1. SrNi4Si4 in P42/nmc: r²SCAN formation energy -0.48 eV/atom
2. Rb2NaVO4 in P-421m: r²SCAN formation energy -2.32 eV/atom
3. Na2Ca3Bi3 in P63/mcm: GGA-PBE formation energy -0.66 eV/atom
4. Sr3Tb2Si3O12 in Pnma: r²SCAN formation energy -3.42 eV/atom
5. TlMnScSe3 in R3m: r²SCAN formation energy -1.27 eV/atom
6. ThRhGe in Cmcm: r²SCAN formation energy -0.98 eV/atom
7. CoIBr in I212121: r2SCANh formation energy -0.68 eV/atom
8. LiMnGaAs2 in P-4m2: r²SCAN formation energy -0.53 eV/atom
9. Ta2RuPtSn2 in P-4m2: r²SCAN formation energy -0.47 eV/atom
10. SrV2O6 in Cc: r²SCAN formation energy -2.77 eV/atom
11. CaHfN2 in R-3m: r2SCAN+rVV10 formation energy -1.89 eV/atom
12. Bi2TeS2 in C2/m: r2SCAN+D4 formation energy -0.32 eV/atom